Computed values

When a 5-layer stack of BN in Ab Ca Ab Ba Ac stacking (sites lettered from the bottom, anions in capitals) is calculated with optB86b-vdW (remark: not checked against measurements; this method probably binds layers somewhat too strongly), the binding energy per interface between layers is 25.50 meV/Å².
When a bilayer of HfSSe (Se-Hf-S from the bottom) on HfS2 sliding from AbC AbC to AbC BcA stacking (sites lettered from the bottom, anions in capitals, strained to a common lattice) is calculated with optB86b-vdW (remark: not checked against measurements; sensitive to the choice of valence shells), the AbC AbC stacking interlayer binding energy is 22.22 meV/Å², the sliding barrier starting from the AbC AbC stacking configuration is 29.33 meV per unit cell, the area-normalised sliding barrier from the AbC AbC stacking is 2.556 meV/Å², the sliding barrier relative to AbC BcA stacking is 3.40 meV per unit cell and the interlayer shear strength τs out of AbC AbC stacking is 487 MPa.
When a parallel bilayer of CdI2-type ZnBr2 on GaSe sliding from AbbA BcA to AbbA CaB stacking (sites lettered from the bottom, anions in capitals, strained to a common lattice) is calculated with rev-vdW-DF2 (remark: not checked against measurements; sensitive to the choice of valence shells), the interlayer binding energy (in AbbA BcA stacking) is 14.32 meV/Å², the sliding barrier out of AbbA BcA stacking is 12.66 meV per unit cell, the sliding barrier per area (out of AbbA BcA stacking) is 1.030 meV/Å², the sliding barrier out of AbbA CaB stacking is 11.52 meV per unit cell and the peak interlayer shear stress (out of AbbA BcA stacking) is 229 MPa.